Calculated properties

When the surface reaction Mo((CH₃)₃CN)2(N(CH₃)₂)2* -> Mo((CH₃)₃CN)2(CH₃NCH₂)(N(CH₃)₂)* + H* on CO/Mo(110) at 9.1 CO per nm² (A = 1.75 nm²) is calculated with harmonic transition-state theory on optB88-vdW//rev-vdW-DF2 (remark: the same calculation in rev-vdW-DF2 missed its lab check on clean surfaces' barriers; may be too fast, as any rise to the separated fragments isn't counted), the log10 of the rate constant of the forward reaction in s⁻¹ at 200 °C is 10.2, the log10 of the rate constant of the forward reaction in s⁻¹ at 300 °C is 10.8 and the log10 of the rate constant of the forward reaction in s⁻¹ at 400 °C is 11.2.

We ran harmonic transition-state theory on RPBE//rev-vdW-DF2 on the reaction Ta(CH3)2Cl2* → Ta(CH3)Cl2* + CH3* on N-terminated ε-TaN(10-11) (remark: an earlier saddle may be higher) and found that its log10 of the rate constant of the forward reaction in s⁻¹ at 200 °C is 12.5, its log10 of the rate constant of the forward reaction in s⁻¹ at 300 °C is 12.8, its log10 of the rate constant of the forward reaction in s⁻¹ at 400 °C is 13.0 and its log₁₀(k_−1/s⁻¹), reverse step, per site with θ = 1 for each reacting adsorbate, T = 300 °C is 2.7.

We ran harmonic transition-state theory on rev-vdW-DF2 on SiH₃CH₃* → SiH₂CH₃* + H* on the Si-terminated NiSi₂(111) surface with 7.8 CO/nm² preadsorbed (A = 1.15 nm²) (remark: this method missed its lab check on clean surfaces' barriers; an adsorbed state may be short-lived; the layer has a lower arrangement that the search missed; the surface itself rearranges; the layer is metastable) and found that its log10 of the rate constant of the forward reaction in s⁻¹ at 200 °C is 6.4, its log10 of the rate constant of the forward reaction in s⁻¹ at 300 °C is 7.3 and its log10 of the rate constant of the forward reaction in s⁻¹ at 400 °C is 7.9.

When the breakup of surface-bound SiFCH₃ into surface-bound SiCH₃ and F fragments on (021)-oriented, Si-terminated C49 TiSi₂ (crystal axes chosen so that a < c < b) is calculated with harmonic transition-state theory on RPBE//rev-vdW-DF2, the log10 of the rate constant of the forward reaction in s⁻¹ at 200 °C is 5.9, the log10 of the rate constant of the forward reaction in s⁻¹ at 300 °C is 7.1, the log10 of the rate constant of the forward reaction in s⁻¹ at 400 °C is 7.9 and the log₁₀(k_−1/s⁻¹), reverse step, per site with θ = 1 for each reacting adsorbate, T = 300 °C is 6.1.

When the cyclo[CH(SiCl₃)CHCHCHCH](a) → Cp(a) + SiCl₃(a) step on a Ti₅Si₃(0001) slab with mixed Si–Ti termination is calculated with harmonic transition-state theory on rev-vdW-DF2 (remark: this method missed its lab check on barriers; the program warned about an electronic state; only an estimate, as no saddle converged; further bonds break past the saddle), the log10 of the rate constant of the forward reaction in s⁻¹ at 200 °C is 9.6, the log10 of the rate constant of the forward reaction in s⁻¹ at 300 °C is 10.3, the log10 of the rate constant of the forward reaction in s⁻¹ at 400 °C is 10.8, the log₁₀(k_−1/s⁻¹), reverse step, per site with θ = 1 for each reacting adsorbate, T = 300 °C is -11.9 and the log₁₀ of the surface reaction probability per collision from the gas phase at 300 °C is 0.0.

When the formation of C₂H₅* and I* from CH₃CH₂I* on the Ir(111) slab with EtCp preadsorbed at a surface density of 1.9 nm⁻² (A = 1.61 nm²) is calculated with harmonic transition-state theory on optB88-vdW//rev-vdW-DF2 (remark: the same calculation in rev-vdW-DF2 missed its lab check on clean surfaces' barriers; further bonds break past the saddle), the log10 of the rate constant of the forward reaction in s⁻¹ at 200 °C is 9.1, the log10 of the rate constant of the forward reaction in s⁻¹ at 300 °C is 9.7, the log10 of the rate constant of the forward reaction in s⁻¹ at 400 °C is 10.2 and the log₁₀(k_−1/s⁻¹), reverse step, per site with θ = 1 for each reacting adsorbate, T = 300 °C is -0.8.

We ran harmonic transition-state theory on rev-vdW-DF2 on the elementary step RuHCl₃* + H* → RuCl₃* + H₂* on Al/Ru-terminated RuAl(110) (remark: this method missed its lab check on barriers; the path's real top is probably higher; probably too high; only an estimate, as no saddle converged) and found that its log10(k_f/s⁻¹) at 200 °C, per site at unit coverages is 4.0, its log10(k_f/s⁻¹) at 300 °C, per site at unit coverages is 5.8, its log10(k_f/s⁻¹) at 400 °C, per site at unit coverages is 7.1 and its log₁₀(k_−1/s⁻¹), reverse step, per site with θ = 1 for each reacting adsorbate, T = 300 °C is 10.8.

We ran harmonic transition-state theory on optB88-vdW//rev-vdW-DF2 on CH₃C(C)CH₃(ads) → CH₃C(C)CH₂(ads) + H(ads) on Al-terminated D023-ZrAl₃(110) (remark: the same calculation in rev-vdW-DF2 missed its lab check on barriers) and found that its log10 of the rate constant of the forward reaction in s⁻¹ at 200 °C is 0.5, its log10 of the rate constant of the forward reaction in s⁻¹ at 300 °C is 2.6, its log10 of the rate constant of the forward reaction in s⁻¹ at 400 °C is 4.1 and its log₁₀(k_−1/s⁻¹), reverse step, per site with θ = 1 for each reacting adsorbate, T = 300 °C is 3.9.

When (CH₃)₃CNH* → CH₃C(CH₃)NH* + CH₃* on Hf/N-terminated HfN(100) is calculated with harmonic transition-state theory on RPBE//rev-vdW-DF2, the log10 of the rate constant of the forward reaction in s⁻¹ at 200 °C is -1.8, the log10 of the rate constant of the forward reaction in s⁻¹ at 300 °C is 0.8, the log10 of the rate constant of the forward reaction in s⁻¹ at 400 °C is 2.6 and the log₁₀(k_−1/s⁻¹), reverse step, per site with θ = 1 for each reacting adsorbate, T = 300 °C is -1.3.

When the reaction SiH2I2* → SiH2I* + I* on Si-terminated CoSi2(111) precovered with 6.3 CH2CHCH2 per nm² (1.12 nm² cell) is calculated with harmonic transition-state theory on r²SCAN+rVV10//rev-vdW-DF2 (remark: the same calculation in rev-vdW-DF2 missed its lab check on clean surfaces' barriers; the surface itself rearranges; the search may have missed a lower arrangement of the layer; a lower path may have been missed; no saddle, and the path may rise further), the log10 of the rate constant of the forward reaction in s⁻¹ at 200 °C is -9.9, the log10 of the rate constant of the forward reaction in s⁻¹ at 300 °C is -5.7, the log10 of the rate constant of the forward reaction in s⁻¹ at 400 °C is -2.8 and the log₁₀ of the reaction probability per gas-surface collision at 300 °C, without blocking by the layer is -18.8.

We ran harmonic transition-state theory on r²SCAN+rVV10//rev-vdW-DF2 on the reaction Ru(chd)(CO)3* → Ru(CO)3* + chd* on Ru(10-15) precovered with 5.9 NH per nm² (1.69 nm² cell, chd: 1,3-cyclohexadiene) (remark: the same calculation in rev-vdW-DF2 missed its lab check on clean surfaces' barriers; the layer rearranges into a higher form than its reference, and a lower one may exist; an adsorbed state may be short-lived; the search may have missed a lower arrangement of the layer; DFT didn't follow the whole path; may be too fast, as any rise to the separated fragments isn't counted) and found that its log10 of the rate constant of the forward reaction in s⁻¹ at 200 °C is -1.2, its log10 of the rate constant of the forward reaction in s⁻¹ at 300 °C is 1.3 and its log10 of the rate constant of the forward reaction in s⁻¹ at 400 °C is 3.0.

When the reaction cyclo[C(CHCH2)CH(O)CHCHCH]* + O* → cyclo[C(CHCH)CH(O)CHCHCH]* + OH* on Rh(100) is calculated with harmonic transition-state theory on r²SCAN+rVV10//rev-vdW-DF2 (remark: the same calculation in rev-vdW-DF2 missed its lab check on barriers), the log10(k_f/s⁻¹) at 200 °C, per site at unit coverages is -0.2, the log10(k_f/s⁻¹) at 300 °C, per site at unit coverages is 2.0, the log10(k_f/s⁻¹) at 400 °C, per site at unit coverages is 3.5 and the log₁₀(k_−1/s⁻¹), reverse step, per site with θ = 1 for each reacting adsorbate, T = 300 °C is 1.5.

We ran harmonic transition-state theory on r²SCAN+rVV10//rev-vdW-DF2 on the reaction Cu(hfac)(vtms)* → Cu(hfac)* + vtms* on Al-terminated θ-CuAl2(001) precovered with 1.6 CH3CH(CH2)CH3 per nm² (1.83 nm² cell, hfac: hexafluoroacetylacetonate, vtms: vinyltrimethylsilane, SiC5H12) (remark: the same calculation in rev-vdW-DF2 missed its lab check on clean surfaces' barriers; the layer has a lower arrangement that the search missed; the barrier may be too high, as the path starts above the reactants' lowest state; the saddle has no imaginary mode on a rigid slab; the layer rearranges into a lower form than its reference; may be too fast, as any rise to the separated fragments isn't counted) and found that its log10 of the rate constant of the forward reaction in s⁻¹ at 200 °C is 3.2, its log10 of the rate constant of the forward reaction in s⁻¹ at 300 °C is 5.0, its log10 of the rate constant of the forward reaction in s⁻¹ at 400 °C is 6.3 and its log₁₀ of the reaction probability per gas-surface collision at 300 °C, without blocking by the layer is 0.0.

When the reaction CH3N* → CH2N* + H* on Sc/Si-terminated ScSi(010) (axes c < a < b) is calculated with harmonic transition-state theory on optB88-vdW//rev-vdW-DF2 (remark: the same calculation in rev-vdW-DF2 missed its lab check on barriers), the log10 of the rate constant of the forward reaction in s⁻¹ at 200 °C is 7.2, the log10 of the rate constant of the forward reaction in s⁻¹ at 300 °C is 8.3, the log10 of the rate constant of the forward reaction in s⁻¹ at 400 °C is 9.0 and the log₁₀(k_−1/s⁻¹), reverse step, per site with θ = 1 for each reacting adsorbate, T = 300 °C is 6.0.

We ran harmonic transition-state theory on optB88-vdW//rev-vdW-DF2 on NiCl₂(ads) → NiCl(ads) + Cl(ads) on Al-terminated NiAl(100) (remark: the same calculation in rev-vdW-DF2 missed its lab check on barriers; it probably has a faster way to split) and found that its log10 of the rate constant of the forward reaction in s⁻¹ at 200 °C is 11.0, its log10 of the rate constant of the forward reaction in s⁻¹ at 300 °C is 11.3, its log10 of the rate constant of the forward reaction in s⁻¹ at 400 °C is 11.5, its log₁₀(k_−1/s⁻¹), reverse step, per site with θ = 1 for each reacting adsorbate, T = 300 °C is 9.6 and its log₁₀ of the surface reaction probability per collision from the gas phase at 300 °C is 0.0.

When Al(CH₃)₂Cl* → Al(CH₃)₂* + Cl* on I-precovered Al/Sc-terminated Al₃Sc(111) (5.2 I/nm²) (A = 1.16 nm²) is calculated with harmonic transition-state theory on r²SCAN+rVV10//rev-vdW-DF2 (remark: the same calculation in rev-vdW-DF2 missed its lab check on clean surfaces' barriers; the layer rearranges into a higher form than its reference, and a lower one may exist; the saddle has no imaginary mode on a rigid slab; may be too fast, as any rise to the separated fragments isn't counted), the log10 of the rate constant of the forward reaction in s⁻¹ at 200 °C is 7.4, the log10 of the rate constant of the forward reaction in s⁻¹ at 300 °C is 8.2 and the log10 of the rate constant of the forward reaction in s⁻¹ at 400 °C is 8.8.

When the reaction Ni(iPr-amd)2* + H* → Ni(iPr-amd)* + HiPr-amd* on Ni/Si-terminated NiSi(111) (HiPr-amd: N,N'-diisopropylacetamidine, iPr-amd: N,N'-diisopropylacetamidinate) is calculated with harmonic transition-state theory on rev-vdW-DF2 (remark: this method missed its lab check on barriers; the surface itself rearranges), the log10(k_f/s⁻¹) at 200 °C, per site at unit coverages is 3.0, the log10(k_f/s⁻¹) at 300 °C, per site at unit coverages is 4.9, the log10(k_f/s⁻¹) at 400 °C, per site at unit coverages is 6.3 and the log₁₀(k_−1/s⁻¹), reverse step, per site with θ = 1 for each reacting adsorbate, T = 300 °C is -14.0.

We ran harmonic transition-state theory on RPBE//rev-vdW-DF2 on the Si₂Cl₆* → SiCl₂SiCl₃* + Cl* step on Si-terminated t-MoSi₂(112) at a (CH₃)₃CN precoverage of 2.4 nm⁻² (A = 1.65 nm²) (remark: the barrier may be too low, as DFT didn't follow the whole path; may be too fast, as any rise to the separated fragments isn't counted; the reactant is unbound in this method, so this means little) and found that its log10 of the rate constant of the forward reaction in s⁻¹ at 200 °C is 4.5, its log10 of the rate constant of the forward reaction in s⁻¹ at 300 °C is 6.0 and its log10 of the rate constant of the forward reaction in s⁻¹ at 400 °C is 7.1.

When the reaction MoH(Cp)* → Mo(Cp)* + H* on Si-terminated Mo5Si3(110) is calculated with harmonic transition-state theory on rev-vdW-DF2 (remark: this method missed its lab check on barriers), the log10 of the rate constant of the forward reaction in s⁻¹ at 200 °C is 12.6, the log10 of the rate constant of the forward reaction in s⁻¹ at 300 °C is 12.7, the log10 of the rate constant of the forward reaction in s⁻¹ at 400 °C is 12.8 and the log₁₀(k_−1/s⁻¹), reverse step, per site with θ = 1 for each reacting adsorbate, T = 300 °C is 12.0.

When the reaction of adsorbed HfBr₄ with adsorbed SiCl₃ to adsorbed HfBr₃ and adsorbed SiBrCl₃ on Si-terminated HfSi(210) (axes b < c < a) is calculated with harmonic transition-state theory on RPBE//rev-vdW-DF2 (remark: only an estimate, as no saddle converged), the log10(k_f/s⁻¹) at 200 °C, per site at unit coverages is -5.6, the log10(k_f/s⁻¹) at 300 °C, per site at unit coverages is -2.3, the log10(k_f/s⁻¹) at 400 °C, per site at unit coverages is 0.0 and the log₁₀(k_−1/s⁻¹), reverse step, per site with θ = 1 for each reacting adsorbate, T = 300 °C is 11.8.

When the reaction SiH₂I₂* → SiH₂I* + I* on Ni-terminated δ-Ni₂Si(100) (axes b < a < c) precovered with 5.7 CO per nm² (A = 1.05 nm²) is calculated with harmonic transition-state theory on rev-vdW-DF2 (remark: this method missed its lab check on clean surfaces' barriers; the layer rearranges into a higher form than its reference, and a lower one may exist; it may split as it lands), the log10 of the rate constant of the forward reaction in s⁻¹ at 200 °C is 7.4, the log10 of the rate constant of the forward reaction in s⁻¹ at 300 °C is 8.3 and the log10 of the rate constant of the forward reaction in s⁻¹ at 400 °C is 9.0.

When SiH₂Cl₂* → SiHCl₂* + H* on the Si-terminated TaSi₂(101̄2) surface with 7.9 CH₃O/nm² preadsorbed (A = 1.53 nm²) is calculated with harmonic transition-state theory on rev-vdW-DF2 (remark: this method missed its lab check on clean surfaces' barriers; the surface itself rearranges; the layer rearranges into a lower form than its reference; an adsorbed state may be short-lived; it may split as it lands; the layer has a lower arrangement that the search missed; counts from the reactant's rearranged layer; the top may be too high, as its layer is in a higher form than the reactant's; the search may have missed a lower arrangement of the layer; may include a further rebuilding of the surface; the barrier may be too low, as DFT didn't follow the whole path), the log10 of the rate constant of the forward reaction in s⁻¹ at 200 °C is 4.1, the log10 of the rate constant of the forward reaction in s⁻¹ at 300 °C is 5.4 and the log10 of the rate constant of the forward reaction in s⁻¹ at 400 °C is 6.2.

We ran harmonic transition-state theory on optB88-vdW//rev-vdW-DF2 on the reaction AlH(dmap)* → AlH* + dmap* on Ni(111) (dmap: 1-dimethylamino-2-propoxide) (remark: the same calculation in rev-vdW-DF2 missed its lab check on barriers; DFT didn't follow the whole path) and found that its log10 of the rate constant of the forward reaction in s⁻¹ at 200 °C is 9.1, its log10 of the rate constant of the forward reaction in s⁻¹ at 300 °C is 9.8, its log10 of the rate constant of the forward reaction in s⁻¹ at 400 °C is 10.3 and its log₁₀(k_−1/s⁻¹), reverse step, per site with θ = 1 for each reacting adsorbate, T = 300 °C is 7.3.

We ran harmonic transition-state theory on optB88-vdW//rev-vdW-DF2 on the elementary step SiBrCl* → SiCl* + Br* on the Si-terminated ZrSi₂(021) surface, axes c < a < b (remark: the same calculation in rev-vdW-DF2 missed its lab check on barriers) and found that its log10 of the rate constant of the forward reaction in s⁻¹ at 200 °C is 9.6, its log10 of the rate constant of the forward reaction in s⁻¹ at 300 °C is 10.1, its log10 of the rate constant of the forward reaction in s⁻¹ at 400 °C is 10.4 and its log₁₀(k_−1/s⁻¹), reverse step, per site with θ = 1 for each reacting adsorbate, T = 300 °C is 2.7.

We ran harmonic transition-state theory on r²SCAN+rVV10//rev-vdW-DF2 on the reaction Ni(CH2CHCH)* → Ni* + CH2CHCH* on Al-terminated Ni2Al3(10-11) (remark: the same calculation in rev-vdW-DF2 missed its lab check on barriers) and found that its log10 of the rate constant of the forward reaction in s⁻¹ at 200 °C is 6.5, its log10 of the rate constant of the forward reaction in s⁻¹ at 300 °C is 7.6, its log10 of the rate constant of the forward reaction in s⁻¹ at 400 °C is 8.4 and its log₁₀(k_−1/s⁻¹), reverse step, per site with θ = 1 for each reacting adsorbate, T = 300 °C is 10.4.

When MoO₂Cl₂(ads) → MoO₂Cl(ads) + Cl(ads) on Mo₃Si(110) (Si termination, I precoverage 5.9 nm⁻²) (A = 1.35 nm²) is calculated with harmonic transition-state theory on RPBE//rev-vdW-DF2 (remark: the barrier may be far too high, as the path may not begin at the reactant's lowest pose; the layer rearranges into a higher form than its reference, and a lower one may exist; may be too fast, as any rise to the separated fragments isn't counted; the reactant is unbound in this method, so this means little), the log10 of the rate constant of the forward reaction in s⁻¹ at 200 °C is -2.1, the log10 of the rate constant of the forward reaction in s⁻¹ at 300 °C is 0.5 and the log10 of the rate constant of the forward reaction in s⁻¹ at 400 °C is 2.2.

When the reaction SiH3CH3* → CH3* + SiH3* on Si-terminated MnP-type RhSi(011) (axes b < a < c) precovered with 4.4 PF3 per nm² (A = 1.58 nm²) is calculated with harmonic transition-state theory on RPBE//rev-vdW-DF2 (remark: only an estimate, as no saddle converged; the reactant is unbound in this method, so this means little), the log10 of the rate constant of the forward reaction in s⁻¹ at 200 °C is -19.2, the log10 of the rate constant of the forward reaction in s⁻¹ at 300 °C is -13.8 and the log10 of the rate constant of the forward reaction in s⁻¹ at 400 °C is -9.9.